DFT results

| Compound | Symmetry | Case | Theory | Remark | Result | expt. |
|---|---|---|---|---|---|---|
| SrCu2Te2 | I4/mmm | uniaxial strain ε = +2.4% along [100] | BLYP | - | min. optical phonon freq. at Γ (imag. as negative) -31.04 1/cm | - |
| SnGeO4 | Cmmm | - | LDA | - | min. optical phonon freq. at Γ (imag. as negative) 120.2 1/cm | - |
| AgBiSe | Pnma | - | r²SCAN | - | E_f -0.11 eV per atom | - |
| YPSe4 | P-1 | at 1.5 GPa | r2SCAN+D3(BJ) | - | min. optical phonon freq. at Γ (imag. as negative) 57.97 1/cm | - |
| BeZn3Te4 | R3m | +4.5% shear, axes [1-100] and [0001] | r²SCAN | without LO-TO splitting | ω_max(Γ) 463 1/cm | - |
| YTaO4 | P4/nbm | - | LAK | - | electron effective mass m* 3.26 m0 | - |
| Au2AgGa2 | P-3m1 | - | PET-OMat-S (machine-learned potential) | - | isotropic shear modulus μ (Hill approximation) 9.17 GPa; polycrystalline Young's modulus (Hill) 26.47 GPa; single-crystal elastic constant C11 94.99 GPa; single-crystal elastic constant C12 83.05 GPa; single-crystal elastic constant C13 65.24 GPa; single-crystal elastic constant C33 86.13 GPa | - |
| In4AlPAs4 | R3m | uniaxial strain ∥ [11-20]: -3%, transverse dimensions constant | HSE06 | - | calculated min. direct gap 0.946 eV; ΔE vs. the undeformed cell 8.999 meV atom⁻¹; uniaxial stress (+ tensile, − compressive) -3.668 GPa | - |
| TiRu4Al3 | I4/mmm | - | HSEsol | - | single-crystal elastic constant C33 430.4 GPa; single-crystal elastic constant C44 113.2 GPa; ν_VRH 0.281; longitudinal sound velocity v_l (polycrystalline) 6.954 km s⁻¹; polycrystalline shear wave velocity 3.836 km s⁻¹; Debye temperature Θ_D from the average sound velocity 539.2 K | - |
| CaLaZn | I4mm | - | r2SCAN+SOC | - | D(E) averaged from about 0.2 eV below to about 0.2 eV above E_F 0.866 states/eV per atom; mean carrier speed at the Fermi energy 2.858 10⁵ m/s | - |
| BaSbO3 | R-3 | (11-20) in-plane biaxial strain of -0.75% | r²SCAN | - | min. optical phonon freq. at Γ (imag. as negative) 37.73 1/cm | - |
| Lu3Sb2S | P-3m1 | - | OFR2 | - | D(E) averaged from about 0.2 eV below to about 0.2 eV above E_F 0.252 states/eV per atom | - |
| TaNb6Pd | I4/mmm | - | PBEsol | - | min. optical phonon freq. at Γ (imag. as negative) 110.7 1/cm; phonon resistivity ρ_ph perpendicular to c at T = 300 K 21.07 μΩ·cm; 300 K lattice-scattering resistivity along c 40.84 μΩ·cm; e-ph coupling constant 0.541; conduction-electron mean free path at 300 K 4.505 nm | - |
| KNa2Au3Sb2 | R-3m | - | r²SCAN | doubtful: the gap is so narrow that the bands may be inverted | harmonic average of the effective mass of holes over crystal directions 0.139 m0 | - |
| IrPd | P-6m2 | - | PET-OMat-S (machine-learned potential) | - | bulk modulus B 239 GPa | - |
| Sc3AlGeO8 | Cm | - | LDA | doubtful: it includes the strain energy of another functional's geometry | E_f -3.31 eV per atom | - |
| Ca2ZnSnN | P4/mmm | - | AM05 | doubtful: it includes the strain energy of another functional's geometry | E_f -0.54 eV per atom | - |
| MnSn4 | Im-3m | - | MACE-MPA-0 (machine-learned potential) | - | bulk modulus B 44 GPa | - |
| Sn8PbSi | I-4 | - | MS-B86bl | doubtful: it includes the strain energy of another functional's geometry | E_f 0.08 eV per atom | - |
| KSrHgBi | F-43m | - | WC | - | E_f -0.60 eV per atom | - |
| TaRhPt | P63/mmc | - | HSE06 | - | single-crystal elastic constant C33 489.6 GPa; single-crystal elastic constant C44 41.02 GPa; ν_VRH 0.383; longitudinal sound velocity v_l (polycrystalline) 4.647 km s⁻¹; polycrystalline shear wave velocity 2.027 km s⁻¹; Debye temperature Θ_D from the average sound velocity 272.7 K | - |
| Co4GaAl2Sn | Pmmm | - | r²SCAN | - | mass density 8.005 g/cc; average nearest-neighbour interatomic distance 2.471 Å; lattice parameter a 2.948 Å; b-axis lattice constant 4.105 Å; c-axis lattice parameter 8.196 Å; average bond length from Al to its 8 closest atoms 2.526 Å | - |
| K3ScCl6 | R-3 | uniaxial strain ε = +1.6% along [0001] | r²SCAN | - | min. optical phonon freq. at Γ (imag. as negative) 55.10 1/cm | - |
| CaAlLaAg | P4mm | same cell size and shape as CaMgLaAg | PBEsol | doubtful | D(E) averaged from about 0.2 eV below to about 0.2 eV above E_F 0.709 states/eV per atom; mean carrier speed at the Fermi energy 2.499 10⁵ m/s | - |
| B2 RhGa | Pm-3m | - | LDA | - | calculated VBM–CBM gap 0.00 eV | - |
| Sr2HfO4 | Pbam | - | PET-MAD-S 1.6+D3(BJ) (machine-learned potential) | - | cell volume per atom 14.7 Å³ per atom | - |
| Mo3CP2 | R32 | - | PET-OMAD-S (machine-learned potential) | - | isotropic shear modulus μ (Hill approximation) 134.4 GPa; polycrystalline Young's modulus (Hill) 342.9 GPa; highest phonon frequency at q = 0 for the cell used in the calculation 476.2 1/cm; energy relative to the composition-weighted average of MoP and MoC in their P-6m2 forms 170.7 meV atom⁻¹; ν_VRH 0.276; longitudinal sound velocity v_l (polycrystalline) 7.455 km s⁻¹ | - |
| Zr3V3SiAs2 | P-62m | - | HSE06 | - | net magnetic moment μ 0.55 μB/atom | - |
| LuMoO4Cl | P-1 | (001) in-plane biaxial strain of +1% | r²SCAN | - | cell volume per atom 16.9 Å³ per atom | - |
| CoIr7 | Fm-3m | - | PET-OMat-S (machine-learned potential) | - | isotropic shear modulus μ (Hill approximation) 190.7 GPa; polycrystalline Young's modulus (Hill) 470.0 GPa; single-crystal elastic constant C11 486.6 GPa; single-crystal elastic constant C12 196.0 GPa; single-crystal elastic constant C44 228.7 GPa; ν_VRH 0.233 | - |
| BiCuSeO | P4/nmm | (001) in-plane biaxial strain of +1.5% | HSE06 | - | calculated VBM–CBM gap 1.07 eV | unstrained BiCuSeO (ZrCuSiAs type, P4/nmm): band gap 0.8 eV |
| Hg5Se2Te3 | I-4m2 | - | PET-OMAD-S (machine-learned potential) | without LO-TO splitting | ω_max(Γ) 153 1/cm | - |